{"compound": "SiI2CH3 adsorbed on Si-terminated HfSi(210) (axes b < c < a)", "method": "rev-vdW-DF2", "net atoms-in-molecules (AIM) charge of the adsorbate [e]": -0.65, "adsorption-induced work function change at a coverage of one adsorbate per 1.07 nm² [eV]": 0.01, "highest harmonic wavenumber of the adsorbate [1/cm]": 3037}
{"compound": "Ni(dmap)2 adsorbed on Al/Ni-terminated NiAl(110) precovered with 21.9 Ni per nm²", "system": "1.64 nm² cell, dmap: 1-dimethylamino-2-propoxide", "method": "rev-vdW-DF2", "net atoms-in-molecules (AIM) charge of the adsorbate [e]": -0.25, "adsorption-induced work function change [eV]": -1.77, "highest harmonic wavenumber of the adsorbate [1/cm]": 3061}
{"compound": "Cl adatom on F-precovered, Si-terminated Mo3Si(110) (14.8 F/nm²)", "system": "surface cell area 1.35 nm²", "method": "rev-vdW-DF2", "remark": "the surface itself rearranges; the layer has a lower arrangement that the search missed; may include a further rebuilding of the surface", "net atoms-in-molecules (AIM) charge of the adsorbate [e]": -0.48, "adsorption-induced work function change [eV]": -0.02, "highest harmonic wavenumber of the adsorbate [1/cm]": 258}
{"compound": "EtOH/Au(111) (clean surface)", "system": "not dissociated, surface concentration 0.86E14 cm-2", "method": "r2SCAN+rVV10", "remark": "the real surface's reconstruction is left out", "net QTAIM charge of the adsorbate [e]": 0.03, "work function change upon adsorption [eV]": -0.51}
{"compound": "Rh(EtCp)(cod) adsorbed on Rh(211) precovered with 7.9 O per nm²", "system": "1.78 nm² cell, cod: 1,5-cyclooctadiene", "method": "rev-vdW-DF2", "net atoms-in-molecules (AIM) charge of the adsorbate [e]": 0.52, "adsorption-induced work function change [eV]": -1.46, "highest harmonic wavenumber of the adsorbate [1/cm]": 3139}
{"compound": "adsorbed RuCl(CO) on Al/Ru-terminated RuAl(110)", "method": "rev-vdW-DF2", "net atoms-in-molecules (AIM) charge of the adsorbate [e]": -1.61, "adsorption-induced work function change at a coverage of one adsorbate per 1.01 nm² [eV]": 0.23, "highest harmonic wavenumber of the adsorbate [1/cm]": 1445}
{"compound": "SiH3SiHSiH3 adsorbed on Si-terminated PtSi(011) (axes b < a < c) precovered with 3.8 CH2CHCH2 per nm²", "system": "surface cell area 1.58 nm²", "method": "rev-vdW-DF2", "net atoms-in-molecules (AIM) charge of the adsorbate [e]": 0.01, "adsorption-induced work function change [eV]": 0.18, "highest harmonic wavenumber of the adsorbate [1/cm]": 2185}
{"compound": "IrF/Ir(100)", "method": "rev-vdW-DF2", "net atoms-in-molecules (AIM) charge of the adsorbate [e]": -0.15, "adsorption-induced work function change at a coverage of one adsorbate per 1.19 nm² [eV]": 0.23, "highest harmonic wavenumber of the adsorbate [1/cm]": 626}
{"compound": "GaMe3 adsorbed on bare β-Si3N4(10-10)", "system": "not dissociated, surface concentration 0.76E14 cm-2", "method": "r2SCAN+rVV10", "remark": "partly dissociated, with a bond stretched by over 18%; at best metastable, as a reacted form is lower in r2SCAN+rVV10", "net QTAIM charge of the adsorbate [e]": 0.09, "vacuum level shift ΔE_vac due to adsorption [eV]": -2.34}
{"compound": "N2H4(ad) on a Ru(10-15) slab preloaded with 1.8 acac ligands per nm²", "system": "1.69 nm² cell, acac: acetylacetonate", "method": "rev-vdW-DF2", "net atoms-in-molecules (AIM) charge of the adsorbate [e]": 0.25, "adsorption-induced work function change [eV]": -0.16, "highest harmonic wavenumber of the adsorbate [1/cm]": 3401}
{"compound": "SiHCl3 at the θ-TaN(0001) surface, fully NH-terminated on the next N sites", "system": "not dissociated, surface concentration 1.12E14 cm-2", "method": "r2SCAN+rVV10", "remark": "an idealized termination", "net QTAIM charge of the adsorbate [e]": -0.01, "work function change upon adsorption [eV]": -0.28}
{"compound": "SiH3SiH2 adsorbed on (110)-oriented molybdenum after prior adsorption of 2.3 C₅H₅ groups per nm²", "system": "surface cell area 1.75 nm²", "method": "rev-vdW-DF2", "remark": "an adsorbate has partly split; an adsorbed state may be short-lived", "net atoms-in-molecules (AIM) charge of the adsorbate [e]": -0.99, "adsorption-induced work function change [eV]": 0.28, "highest harmonic wavenumber of the adsorbate [1/cm]": 2077}
{"compound": "SiH2CH3 on Si-terminated tetragonal MoSi2(112) with 16.9 preadsorbed Si atoms/nm²", "system": "surface cell area 1.24 nm²", "method": "rev-vdW-DF2", "remark": "the surface itself rearranges; the layer rearranges into a lower form than its reference", "net atoms-in-molecules (AIM) charge of the adsorbate [e]": 0.13, "adsorption-induced work function change [eV]": -0.15, "highest harmonic wavenumber of the adsorbate [1/cm]": 3016}
{"compound": "cyclo[C(CH2CH3)CH2CH2CH2CH2] adsorbed on Co/Si-terminated CoSi2(110)", "method": "rev-vdW-DF2", "net atoms-in-molecules (AIM) charge of the adsorbate [e]": -0.55, "adsorption-induced work function change at a coverage of one adsorbate per 1.21 nm² [eV]": -0.59, "highest harmonic wavenumber of the adsorbate [1/cm]": 3009}
{"compound": "CH3CCHC on Al-terminated Ni2Al3(10-11)", "method": "rev-vdW-DF2", "net atoms-in-molecules (AIM) charge of the adsorbate [e]": -2.90, "adsorption-induced work function change at a coverage of one adsorbate per 1.21 nm² [eV]": 0.13, "highest harmonic wavenumber of the adsorbate [1/cm]": 2959}
{"compound": "SiCl4 adsorbed on Si-terminated MnP-type RhSi(011) (axes b < a < c) precovered with 12.6 Si per nm²", "system": "surface cell area 1.58 nm²", "method": "rev-vdW-DF2", "remark": "the search may have missed a lower arrangement of the layer", "net atoms-in-molecules (AIM) charge of the adsorbate [e]": -0.05, "adsorption-induced work function change [eV]": -0.07, "highest harmonic wavenumber of the adsorbate [1/cm]": 593}
{"compound": "H(ads) on tetragonal WSi2(112) with Si termination and 9.6 N(ads) per nm² already present", "system": "surface cell area 1.24 nm²", "method": "rev-vdW-DF2", "remark": "the surface itself rearranges; the layer has a lower arrangement that the search missed; may include a further rebuilding of the surface", "net atoms-in-molecules (AIM) charge of the adsorbate [e]": -0.64, "adsorption-induced work function change [eV]": -0.02, "highest harmonic wavenumber of the adsorbate [1/cm]": 2168}
{"compound": "TaF5 on CH3-covered, Al-terminated Al3Ta(110) (CH3 coverage 7.2 nm⁻²)", "system": "surface cell area 1.4 nm²", "method": "rev-vdW-DF2", "remark": "an adsorbed state may be short-lived; the layer has a lower arrangement that the search missed", "net atoms-in-molecules (AIM) charge of the adsorbate [e]": -1.60, "adsorption-induced work function change [eV]": 0.10, "highest harmonic wavenumber of the adsorbate [1/cm]": 585}
{"compound": "TaCl5 adsorbed on Si(111), with one Cl on each top Si atom", "system": "coverage 0.87 per nm², intact", "method": "r2SCAN+rVV10", "net QTAIM charge of the adsorbate [e]": 0.01, "vacuum level shift ΔE_vac due to adsorption [eV]": -0.01}
{"compound": "SiN(CH3)2 on the Ni/Si-terminated NiSi(010) surface (b < a < c setting)", "method": "rev-vdW-DF2", "net atoms-in-molecules (AIM) charge of the adsorbate [e]": -0.20, "adsorption-induced work function change at a coverage of one adsorbate per 1.16 nm² [eV]": -0.78, "highest harmonic wavenumber of the adsorbate [1/cm]": 3025}
{"compound": "AlI2 adsorbed on Al/Cu-terminated η2-CuAl(001) (axes b < c < a)", "method": "rev-vdW-DF2", "remark": "some starts fell apart, so it may be short-lived", "net atoms-in-molecules (AIM) charge of the adsorbate [e]": -0.65, "adsorption-induced work function change at a coverage of one adsorbate per 1.23 nm² [eV]": 0.24, "highest harmonic wavenumber of the adsorbate [1/cm]": 294}
{"compound": "SiMe4 adsorbed on fluorinated rutile TiO2(110), with 5.2 terminal F and 5.2 bridging F per nm²", "system": "not dissociated, surface concentration 0.87E14 cm-2", "method": "r2SCAN+rVV10", "remark": "the surface is metastable, as it has a lower form", "net QTAIM charge of the adsorbate [e]": 0.04, "vacuum level shift ΔE_vac due to adsorption [eV]": -0.09}
{"compound": "Ru(EtCp)2 adsorbed on bare Ta (110)", "system": "not dissociated, surface concentration 0.81E14 cm-2", "method": "r2SCAN+rVV10", "remark": "partly dissociated, with a bond stretched by over 18%; at best metastable, as a reacted form is lower in r2SCAN+rVV10", "net QTAIM charge of the adsorbate [e]": -2.62}
{"compound": "CH3 adsorbed on Si-terminated C54-TiSi2(111) precovered with 8.8 Br per nm²", "system": "1.36 nm² cell", "method": "rev-vdW-DF2", "remark": "the surface itself rearranges; the layer rearranges into a lower form than its reference; the search may have missed a lower arrangement of the layer; may include a further rebuilding of the surface; the layer is metastable", "net atoms-in-molecules (AIM) charge of the adsorbate [e]": -0.55, "adsorption-induced work function change [eV]": -0.14, "highest harmonic wavenumber of the adsorbate [1/cm]": 3089}